Simulation summary

(110) MgF2, reaction Mg* + 2 F* + 2 H2O(g) → Mg vacancy + Mg(OH)2(g) + 2 HF(g) at a top Mg atom (originally bonded to 5 F), lateral cell area of 1.58 nm² / HSE06-D3(BJ)//r2SCAN+rVV10 (remark: r2SCAN+rVV10 missed its lab check on which materials etch) / overall reaction energy per removed atom 7.28 eV
CuCl bulk phase (F-43m), etch reaction CuCl(s) + CH3SH(g) → Cu(SCH3)(g) + HCl(g) / HSE06-D3(BJ)//r2SCAN+rVV10 (remark: only r2SCAN+rVV10 has a lab check's verdict) / overall reaction energy per removed atom 2.97 eV
F-terminated α-Al2O3(0001) (10.2 F/nm²), reaction Al* + 3 F* + CF3COOH(g) → Al vacancy + AlF2(CF3COO)(g) + HF(g) at a top Al atom (originally bonded to 3 F and 3 O), for a reconstructed variant of the surface, lateral cell area 1.37 nm² / ωB97M-V//r2SCAN+rVV10 (remark: r2SCAN+rVV10 missed its lab check on which materials etch; the surface has many rebuilt forms, and lower ones may exist) / overall reaction energy per removed atom 4.45 eV
(111) BaF2, reaction Ba* + 2 F* + 2 CH4(g) → Ba vacancy + Ba(CH3)2(g) + 2 HF(g) at a top Ba atom (originally bonded to 7 F), lateral cell area of 1.48 nm² / RPBE//r2SCAN+rVV10 (remark: r2SCAN+rVV10 missed its lab check on which materials etch) / overall reaction energy per removed atom 9.91 eV
fluorinated m-ZrO2(-111) with 18.0 F/nm², reaction Zr* + 4 F* + 2 SiH4(g) → Zr vacancy + ZrH2F2(g) + 2 SiH3F(g) at a top Zr atom (originally bonded to 6 F; already out on the surface, 6.4 Å from its lattice site), for a reconstructed variant of the surface, lateral cell area 1.33 nm² / RPBE//r2SCAN+rVV10 (remark: r2SCAN+rVV10 missed its lab check on which materials etch; the surface has many rebuilt forms, and lower ones may exist; the surface is metastable, as it has a lower form) / overall reaction energy per removed atom 3.30 eV
bulk FeF3 (R-3c), etch reaction FeF3(s) + HCl(g) → FeF2Cl(g) + HF(g) / RPBE//r2SCAN+rVV10 (remark: only r2SCAN+rVV10 has a lab check's verdict) / overall reaction energy per removed atom 0.95 eV
fluorinated (111) facet of bixbyite In2O3 carrying 3.4 F per square nanometre, reaction In* + 3 F* + 2 iPrOH(g) → In vacancy + InF(OiPr)2(g) + 2 HF(g) at a top In atom (originally bonded to 3 O and 3 F), lateral cell area of 1.78 nm² / RPBE//r2SCAN+rVV10 (remark: r2SCAN+rVV10 missed its lab check on which materials etch) / overall reaction energy per removed atom 4.55 eV
unmodified β-Ga2O3(010) surface, reaction Ga* + 3 HCl(g) + PEt3(g) → Ga vacancy holding 3 H + GaCl3(PEt3)(g) at a top Ga atom (originally bonded to 3 O), lateral cell area of 1.37 nm² / rev-vdW-DF2//r2SCAN+rVV10 (remark: not checked against measurements; the surface is metastable, as it has a lower form) / overall reaction energy per removed atom -5.33 eV
LaCl3 bulk phase (P63/m), etch reaction LaCl3(s) + 2 H2O(g) → LaCl(OH)2(g) + 2 HCl(g) / RPBE//r2SCAN+rVV10 (remark: only r2SCAN+rVV10 has a lab check's verdict) / overall reaction energy per removed atom 2.63 eV
sixfold-coordinated site on ScF3(100), reaction Sc* + 3 F* + 3 H(Me2amd)(g) → Sc vacancy + Sc(Me2amd)3(g) + 3 HF(g) (Me2amd = N,N'-dimethylacetamidinate) at a top Sc atom (originally bonded to 6 F), lateral cell area of 1.62 nm² / rev-vdW-DF2//r2SCAN+rVV10 (remark: r2SCAN+rVV10 missed its lab check on which materials etch; includes a rearrangement of the surface; the vacancy's form may be peculiar to r2SCAN+rVV10) / overall reaction energy per removed atom 5.51 eV
β-ZrF4(-111), reaction Zr* + 4 F* + 3 SiH4(g) → Zr vacancy + ZrH3F(g) + 3 SiH3F(g) at a top Zr atom (originally bonded to 6 F), 1.80 nm² cell / rev-vdW-DF2//r2SCAN+rVV10 (remark: r2SCAN+rVV10 missed its lab check on which materials etch) / overall reaction energy per removed atom 5.72 eV
CaO(100) at zero adsorbate coverage, reaction Ca* + 2 CH3OH(g) → Ca vacancy holding 2 H + Ca(OCH3)2(g) at a top Ca atom (originally bonded to 5 O), lateral cell area of 1.37 nm² / rev-vdW-DF2//r2SCAN+rVV10 (remark: r2SCAN+rVV10 missed its lab check on which materials etch) / overall reaction energy per removed atom 1.84 eV
PdCl2 bulk phase (Pnnm), etch reaction PdCl2(s) + 2 H2O(g) → Pd(OH)2(g) + 2 HCl(g) / HSE06-D3(BJ)//r2SCAN+rVV10 (remark: only r2SCAN+rVV10 has a lab check's verdict) / overall reaction energy per removed atom 4.85 eV
fluorinated anatase TiO2(101) at 10.3 F/nm², reaction Ti* + 4 F* + 4 H2(g) → Ti vacancy + TiH4(g) + 4 HF(g) at a top Ti atom (originally bonded to 4 O and 2 F), lateral cell area of 1.16 nm² / r2SCAN+rVV10 (remark: this method missed its lab check on which materials etch) / overall reaction energy per removed atom 12.95 eV
(10-14) MgCl2, reaction Mg* + 2 Cl* + 2 Htfac(g) → Mg vacancy + Mg(tfac)2(g) + 2 HCl(g) (tfac = trifluoroacetylacetonate) at a top Mg atom (originally bonded to 5 Cl), lateral cell area of 1.56 nm² / RPBE//r2SCAN+rVV10 (remark: r2SCAN+rVV10 missed its lab check on which materials etch) / overall reaction energy per removed atom 1.03 eV
Fe2O3 bulk phase (R-3c), etch reaction 1/2 Fe2O3(s) + 3 Hhfac(g) → Fe(hfac)3(g) + 1.5 H2O(g) / HSE06-D3(BJ)//r2SCAN+rVV10 (remark: only r2SCAN+rVV10 has a lab check's verdict; another spin state is close in energy) / overall reaction energy per removed atom -0.26 eV
α-AlF3(01-12) at the hexacoordinated surface site, reaction Al* + 3 F* + SiBr4(g) → Al vacancy + AlF2Br(g) + SiFBr3(g) at a top Al atom (originally bonded to 6 F), lateral cell area of 1.92 nm² / rev-vdW-DF2//r2SCAN+rVV10 (remark: r2SCAN+rVV10 missed its lab check on which materials etch) / overall reaction energy per removed atom 4.58 eV
(010) YF3, reaction Y* + 3 F* + 2 PMe3(g) → Y vacancy + YF3(PMe3)2(g) at a top Y atom (originally bonded to 8 F), lateral cell area of 1.66 nm² / r2SCAN+rVV10 (remark: not checked against measurements) / overall reaction energy per removed atom 4.43 eV
five-coordinate site of GaF3(01-12), reaction Ga* + 3 F* + 3 C2H6(g) → Ga vacancy + Ga(C2H5)3(g) + 3 HF(g) at a top Ga atom (originally bonded to 5 F), lateral cell area of 2.01 nm² / ωB97M-V//r2SCAN+rVV10 (remark: r2SCAN+rVV10 missed its lab check on which materials etch) / overall reaction energy per removed atom 7.55 eV
SrF2(111), reaction Sr* + 2 F* + 2 CF3COOH(g) → Sr vacancy + Sr(CF3COO)2(g) + 2 HF(g) at a top Sr atom (originally bonded to 7 F), 1.29 nm² cell / HSE06-D3(BJ)//r2SCAN+rVV10 (remark: r2SCAN+rVV10 missed its lab check on which materials etch) / overall reaction energy per removed atom 5.51 eV
MnCl2(10-14), reaction Mn* + 2 Cl* + iPrOH(g) → Mn vacancy + MnCl(OiPr)(g) + HCl(g) at a top Mn atom (originally bonded to 5 Cl), 1.58 nm² cell / RPBE//r2SCAN+rVV10 (remark: r2SCAN+rVV10 missed its lab check on which materials etch) / overall reaction energy per removed atom 1.86 eV
fluorinated rutile SnO2(110) surface with F coverage of 9.3 nm⁻², reaction Sn* + 4 F* + 2 Htfac(g) → Sn vacancy + SnF2(tfac)2(g) + 2 HF(g) (tfac = trifluoroacetylacetonate) at a top Sn atom (originally bonded to 5 O and 1 F), lateral cell area of 1.29 nm² / RPBE//r2SCAN+rVV10 (remark: r2SCAN+rVV10 missed its lab check on which materials etch; sensitive to the slab's thickness) / overall reaction energy per removed atom 2.67 eV
NiF2 bulk phase (P42/mnm), etch reaction NiF2(s) + 2 HI(g) → NiI2(g) + 2 HF(g) / RPBE//r2SCAN+rVV10 (remark: only r2SCAN+rVV10 has a lab check's verdict) / overall reaction energy per removed atom -0.12 eV
bulk SnF4 (I4/mmm), etch reaction SnF4(s) + 3 Htfac(g) → SnF(tfac)3(g) + 3 HF(g) (tfac = trifluoroacetylacetonate) / rev-vdW-DF2//r2SCAN+rVV10 (remark: only r2SCAN+rVV10 has a lab check's verdict) / overall reaction energy per removed atom 1.36 eV
(100) crystal plane of beta-phase ZrF4, as a surface, reaction Zr* + 4 F* + iPrOH(g) → Zr vacancy + ZrF3(OiPr)(g) + HF(g) at a top Zr atom (originally bonded to 6 F), lateral cell area of 1.54 nm² / rev-vdW-DF2//r2SCAN+rVV10 (remark: r2SCAN+rVV10 missed its lab check on which materials etch) / overall reaction energy per removed atom 2.88 eV
clean rutile GeO2(110) surface, reaction Ge* + 4 Hhfac(g) → Ge vacancy holding 4 H + Ge(hfac)4(g) at a top Ge atom (originally bonded to 5 O), lateral cell area of 1.43 nm² / r2SCAN+rVV10 (remark: this method missed its lab check on which materials etch; sensitive to the slab's thickness) / overall reaction energy per removed atom -1.29 eV
m-HfO2(-111) chlorinated to 9.2 Cl per nm², reaction Hf* + 4 Cl* + 2 SMe2(g) → Hf vacancy + HfCl4(SMe2)2(g) at a top Hf atom (originally bonded to 4 O and 3 Cl), lateral cell area of 1.31 nm² / rev-vdW-DF2//r2SCAN+rVV10 (remark: not checked against measurements; includes the strain of a crowded layer; may include a rearrangement of the surface) / overall reaction energy per removed atom -0.69 eV